Formula	Case	Theory	Remark	Result
amorphous Si₃N₄ with 4.3 NH₂ and 4.3 NH per 100 Å² of surface	dicobalt hexacarbonyl tert-butylacetylene adsorbed, 1.16 nm² cell	transition-state theory on ωB97M-V//r2SCAN+rVV10	not checked against measurements; a lower, reacted state exists; its electronic state is in doubt; one patch of a glass that a learned potential made; the slab has a lower form	Arrhenius activation energy of molecular desorption (250 °C) 0.91 eV; log10 of the rate constant of molecular desorption in s⁻¹ (150 °C) 7.9; log10 of the rate constant of molecular desorption in s⁻¹ (250 °C) 10.0; log10 of the rate constant of molecular desorption in s⁻¹ (350 °C) 11.4; log10 of the rate constant of molecular desorption in s⁻¹ (450 °C) 12.4
hydroxyl-covered hexagonal La₂O₃(0001) (OH coverage 10.0 nm⁻²)	HfCl4 adsorbed on a full inhibitor layer of aniline (bound by aniline + OH* → C6H6N* + H2O; 3.3 per nm²), less one molecule per cell,, 1.20 nm² cell	transition-state theory on optB88-vdW//r2SCAN+rVV10	not checked against measurements; the slab has a lower form; the surface has many forms, and lower ones may exist; with estimated vibrations	Arrhenius activation energy of molecular desorption (250 °C) 1.71 eV; log10 of the rate constant of molecular desorption in s⁻¹ (150 °C) -1.1; log10 of the rate constant of molecular desorption in s⁻¹ (250 °C) 2.8; log10 of the rate constant of molecular desorption in s⁻¹ (350 °C) 5.4
a-SiO₂ slab with 4.1 surface OH per nm²	bis(cyclopentadienyl)nickel adsorbed, 1.45 nm² cell	transition-state theory on rev-vdW-DF2//r2SCAN+rVV10	not checked against measurements; one patch of a glass that a learned potential made; the slab has a lower form	Arrhenius activation energy of molecular desorption (250 °C) 0.65 eV; log10 of the rate constant of molecular desorption in s⁻¹ (150 °C) 8.5; log10 of the rate constant of molecular desorption in s⁻¹ (250 °C) 10.0; log10 of the rate constant of molecular desorption in s⁻¹ (350 °C) 11.0; log10 of the rate constant of molecular desorption in s⁻¹ (450 °C) 11.7
bare TiN(100) slab	Mo(CO)6 adsorbed on a full inhibitor layer of benzaldehyde (bound by benzaldehyde → benzaldehyde*; 2.2 per nm²), less one molecule per cell,, 1.78 nm² cell	transition-state theory on rev-vdW-DF2//r2SCAN+rVV10	not checked against measurements; its electronic state is in doubt; with estimated vibrations	Arrhenius activation energy of molecular desorption (250 °C) 0.73 eV; log10 of the rate constant of molecular desorption in s⁻¹ (150 °C) 10.2; log10 of the rate constant of molecular desorption in s⁻¹ (250 °C) 11.9; log10 of the rate constant of molecular desorption in s⁻¹ (350 °C) 13.0
amorphous HfO₂ with a surface F density of 6.7 nm⁻²	tricarbonyl(trimethylenemethane)ruthenium adsorbed on a full inhibitor layer of aniline (bound by aniline → aniline*; 3.3 per nm²), less one molecule per cell,, 1.19 nm² cell	transition-state theory on ωB97M-V//r2SCAN+rVV10	not checked against measurements; one patch of a glass that a learned potential made; the slab has a lower form; with estimated vibrations	Arrhenius activation energy of molecular desorption (250 °C) 0.64 eV; log10 of the rate constant of molecular desorption in s⁻¹ (150 °C) 9.9; log10 of the rate constant of molecular desorption in s⁻¹ (250 °C) 11.4; log10 of the rate constant of molecular desorption in s⁻¹ (350 °C) 12.4
pristine Ru(0001)	tris(acetylacetonato)ruthenium adsorbed on a full inhibitor layer of acetic acid (bound by AcOH → C2H3O2* + ½ H2; 7.6 per nm²), less one molecule per cell,, 1.57 nm² cell	transition-state theory on optB88-vdW//r2SCAN+rVV10	not checked against measurements; with estimated vibrations	Arrhenius activation energy of molecular desorption (250 °C) 1.26 eV; log10 of the rate constant of molecular desorption in s⁻¹ (150 °C) 4.5; log10 of the rate constant of molecular desorption in s⁻¹ (250 °C) 7.4; log10 of the rate constant of molecular desorption in s⁻¹ (350 °C) 9.3
pristine Cu(100)	MoCl5 adsorbed on a full inhibitor layer of butanethiol (bound by BuSH → C4H9S* + ½ H2; 5.9 per nm²), less one molecule per cell,, 1.01 nm² cell	transition-state theory on r2SCAN+rVV10	not checked against measurements; it binds more strongly between the inhibitors; the adsorbed precursor is ionized, so this holds only at about one per cell; the reference layer relaxed to a lower form; with estimated vibrations	Arrhenius activation energy of molecular desorption (400 °C) 1.82 eV; log10 of the prefactor of molecular desorption in s⁻¹ (400 °C) 16.8; log10 of the rate constant of molecular desorption in s⁻¹ (250 °C) -0.7; log10 of the rate constant of molecular desorption in s⁻¹ (400 °C) 3.2; log10 of the rate constant of molecular desorption in s⁻¹ (550 °C) 5.7
bare Rh(111)	MoCl5 adsorbed on a full inhibitor layer of butanethiol (bound by BuSH → C4H9S* + ½ H2; 7.0 per nm²), less one molecule per cell,, 0.99 nm² cell	transition-state theory on rev-vdW-DF2//r2SCAN+rVV10	not checked against measurements; each molecule is taken to wait as the bound ion; its electronic state is in doubt; r2SCAN+rVV10's magnetism here may be an artefact; the adsorbed precursor is ionized, so this holds only at about one per cell; the reference layer relaxed to a lower form; with estimated vibrations	Arrhenius activation energy of molecular desorption (400 °C) 1.05 eV; log10 of the rate constant of molecular desorption in s⁻¹ (250 °C) 6.7; log10 of the rate constant of molecular desorption in s⁻¹ (400 °C) 9.0; log10 of the rate constant of molecular desorption in s⁻¹ (550 °C) 10.4